DFT results

Within GGA-PBE, ScCoAl5 (P4/mmm) is found to have an average volume per atom of 16 Å³/atom.